First-principles data

PBE gives Heusler Co₂GaMn in Fm3̄m a density of states within about 0.2 eV of the Fermi level of 0.586 states/eV per atom, a mean Fermi velocity of 2.040 10⁵ m/s, a spin polarisation near the Fermi level of 67.86 % and a largest spin moment on one atom of 2.655 μB. When Co2GaMn (Fm-3m) is measured, the ordered moment is 3 μB (L21, for Mn).

r2SCAN predicts that rhombohedral Ti₃AlN₄ (titanium aluminum nitride) in R3̄m has a density of states within about 0.2 eV of the Fermi level of 0.369 states/eV per atom, a shear modulus (Hill average) of 199.4 GPa, a Young's modulus (Hill average) of 485.6 GPa, an elastic constant C11 of 548.8 GPa, an elastic constant C12 of 148.7 GPa and an elastic constant C13 of 154.6 GPa.

PBE gives ZrWN2 in R-3m a density of states within about 0.2 eV of the Fermi level of 0.473 states/eV per atom and a mean Fermi velocity of 6.072 10⁵ m/s.

SCAN gives orthorhombic CaCuOS in Pmmm (remark: doubtful) a density of states within about 0.2 eV of the Fermi level of 0.213 states/eV per atom.

r2SCAN+D3(BJ) gives hexagonal MoReSe₄ (molybdenum rhenium selenide) in P6̄m2 (at 6 gigapascals) a density of states within about 0.2 eV of the Fermi level of 0.516 states/eV per atom.

r2SCAN+rVV10 gives orthorhombic CGeSn₂ in Pmm2 a density of states within about 0.2 eV of the Fermi level of 0.418 states/eV per atom and a mean Fermi velocity of 6.448 10⁵ m/s.

PBE predicts that B2 ScAl in Pm-3m has a density of states within about 0.2 eV of the Fermi level of 0.426 states/eV per atom and a mean Fermi velocity of 4.605 10⁵ m/s.

LDA predicts that orthorhombic CuO₃Si in Pmn2₁ has a density of states within about 0.2 eV of the Fermi level of 0.335 states/eV per atom.

GFN1-xTB (tight binding) gives monoclinic C₂GeSi₄Sn in Pm ((100) plane strained biaxially by +4.5%, remaining dimensions unchanged) a density of states within about 0.2 eV of the Fermi level of 0.305 states/eV per atom, an energy relative to the unstrained cell of 47.13 meV/atom and a mean in-plane stress, positive in tension of 9.169 GPa.

PBEsol predicts that an ultrathin sheet of TiSnS₄ (titanium tin sulfide) (-1.5% uniaxial strain along the shortest lattice vector) has a density of states within about 0.2 eV of the Fermi level of 0.150 states/eV per atom.

rSCAN predicts that NiCuSnBi in P3m1 has a density of states within about 0.2 eV of the Fermi level of 0.409 states/eV per atom.

PBEsol predicts that monoclinic BaHfH₆ (barium hafnium hydride) in C2/m has a density of states within about 0.2 eV of the Fermi level of 0.019 states/eV per atom.

r2SCAN gives orthorhombic CdGa₉ intermetallic in Amm2 (at 2.5 gigapascals) a density of states within about 0.2 eV of the Fermi level of 0.359 states/eV per atom.

r2SCAN gives cubic Ag in Im3̄m a density of states within about 0.2 eV of the Fermi level of 0.270 states/eV per atom and a mean Fermi velocity of 14.45 10⁵ m/s.

PBEsol gives hexagonal AlCu intermetallic in P6̄m2 (at the lattice parameters of TiCu) a density of states within about 0.2 eV of the Fermi level of 0.261 states/eV per atom and a mean Fermi velocity of 9.778 10⁵ m/s.

PBE predicts that tetragonal Hf₂Rh₃Pt₃B₂ (hafnium rhodium platinum boride) in P4mm has a density of states within about 0.2 eV of the Fermi level of 0.338 states/eV per atom.